r2SCAN+rVV10 predicts that a freestanding sheet of ordered Sn0.5Ge0.5Se0.5Te0.5 (Pm) (thickness 1 layer) has an avg. NN distance rNN of 2.665 angstrom, a z_max − z_min of the atomic positions of 2.871 angstrom, a lattice parameter a of 4.187 angstrom and a b-axis length of 4.463 angstrom.

DFT (PBEsol) predicts that the (100) face of Ni2Cu3 (C2/m) (thickness t = 10.8 Å) has an avg. NN distance rNN of 2.431 angstrom, a film thickness (nucleus to nucleus) of 9.860 angstrom and a min. internuclear distance of 2.421 angstrom.

DFT (PBEsol) gives the (001) surface of TiGe2O6 (C2) (5.8 Å film) an avg. NN distance rNN of 1.744 angstrom, a film thickness (nucleus to nucleus) of 2.923 angstrom and a min. internuclear distance of 1.716 angstrom.

DFT (PBEsol) predicts that the (110) face of ordered Mg0.75Zn0.25O (P4/mmm) (thickness t = 6.3 Å) has an avg. NN distance rNN of 2.098 angstrom, a film thickness (nucleus to nucleus) of 4.346 angstrom and a min. internuclear distance of 2.078 angstrom.

DFT (PBEsol) predicts that a film, in (0001) orientation, of Ga2O3 (thickness ~9 Å, Al replacing the outermost Ga atoms) has an avg. NN distance rNN of 1.877 angstrom, a z_max − z_min of the atomic positions of 6.803 angstrom and a distance from a substituent to the closest unsubstituted atom of the slab of 1.844 angstrom.

DFT (r2SCAN) predicts that the (111) face of L12 MgAg3 (Pm-3m) (thickness t = 7.1 Å) has an avg. NN distance rNN of 2.906 angstrom, a film thickness (nucleus to nucleus) of 4.964 angstrom and a min. internuclear distance of 2.899 angstrom.

DFT (PBE) gives the (100) surface of Ga2AlSb3 (Imm2) (8.8 Å film) an avg. NN distance rNN of 2.681 angstrom, a film thickness (nucleus to nucleus) of 7.236 angstrom and a min. internuclear distance of 2.668 angstrom.

DFT (PBEsol) predicts that the (11-20) face of ordered BiTe0.5Se0.5 (R-3m) (thickness t = 7.0 Å) has an avg. NN distance rNN of 2.966 angstrom, a film thickness (nucleus to nucleus) of 4.572 angstrom and a min. internuclear distance of 2.898 angstrom.

DFT (PBEsol) predicts that the (110) face of ZrSnS4 (Imma) (thickness t = 10.3 Å) has an avg. NN distance rNN of 2.449 angstrom, a film thickness (nucleus to nucleus) of 8.653 angstrom and a min. internuclear distance of 2.394 angstrom.

DFT (r2SCAN) gives the (100) surface of TiTaSi4 (C2/m) (13.6 Å film) an avg. NN distance rNN of 2.527 angstrom, a film thickness (nucleus to nucleus) of 12.13 angstrom and a min. internuclear distance of 2.367 angstrom.

DFT (PBE) gives a film, in (010) orientation, of YScInN3 (thickness ≈ 7 Å, indices referred to the ordered cell, Al substituted for the outermost Y) an avg. NN distance rNN of 2.173 angstrom, a z_max − z_min of the atomic positions of 4.656 angstrom and a distance from a substituent to the closest unsubstituted atom of the slab of 1.979 angstrom.

DFT (PBEsol) predicts that the (11-20) face of ordered CdS0.5Se0.5 (P3m1) (thickness t = 6.3 Å) has an avg. NN distance rNN of 2.508 angstrom, a film thickness (nucleus to nucleus) of 4.671 angstrom and a min. internuclear distance of 2.447 angstrom.